DFT results

CsCaBr$_{2}$I in Pmma by DFT-PBE => elastic-constant Debye temperature T$_{D}$ 153.8 K